DFT results

La2Ir (P-3m1), (10-10) surface, 3.6 Å film; r2SCAN+SOC; WF 2.95 eV